First-principles data

Formula  Space group  System  Functional  Lattice thermal conductivity [W/(m K)]  Isotopically pure lattice thermal conductivity [W/(m K)]  Lattice thermal conductivity in 100 nm grains [W/(m K)]  Lattice thermal diffusivity [mm²/s]  Heat capacity weighted anharmonic linewidth percent of frequency
Na6(SO4)2ClF  Fm-3m  at 300 K  r2SCAN meta-GGA  2.0  2.0  1.8  0.88  3.0